Computed values

Calculations on orthorhombic CuZn2 [Cmcm, orthorhombic] with DFT-r2SCAN yield a R at λ = 450 nm of 59 %, a R at λ = 550 nm of 34 %, a R at λ = 633 nm of 80 % and a R at λ = 650 nm of 82 %.
With DFT-r2SCAN, we obtain for orthorhombic AuCa2Si3 [Fmmm, orthorhombic] a R at λ = 450 nm of 48 %, a R at λ = 550 nm of 43 %, a R at λ = 633 nm of 39 % and a R at λ = 650 nm of 38 %.
With DFT-r2SCAN, we obtain for monoclinic Cu3Ni4Zn2 [C2/m, monoclinic] a R at λ = 450 nm of 55 %, a R at λ = 550 nm of 57 %, a R at λ = 633 nm of 60 % and a R at λ = 650 nm of 60 %.
With DFT-r2SCAN, we obtain for Li2CdSn [F-43m] a R at λ = 450 nm of 60 %, a R at λ = 550 nm of 52 %, a R at λ = 633 nm of 51 % and a R at λ = 650 nm of 52 %.
Calculations on hexagonal Cd2Tm [P6/mmm, hexagonal] with DFT-r2SCAN yield a R at λ = 450 nm of 43 %, a R at λ = 550 nm of 50 %, a R at λ = 633 nm of 60 % and a R at λ = 650 nm of 61 %.
With DFT-r2SCAN, we obtain for orthorhombic HfLa3P4 [Cmmm, orthorhombic] a R at λ = 450 nm of 36 %, a R at λ = 550 nm of 35 %, a R at λ = 633 nm of 35 % and a R at λ = 650 nm of 34 %.
Calculations on tetragonal Al2AuPd [P4/mmm, tetragonal] with DFT-r2SCAN yield a R at λ = 450 nm of 63 %, a R at λ = 550 nm of 62 %, a R at λ = 633 nm of 61 % and a R at λ = 650 nm of 61 %.
Calculations on rhombohedral FeRu3Sc2 [R-3m, rhombohedral] with DFT-r2SCAN yield a R at λ = 450 nm of 62 %, a R at λ = 550 nm of 67 %, a R at λ = 633 nm of 69 % and a R at λ = 650 nm of 69 %.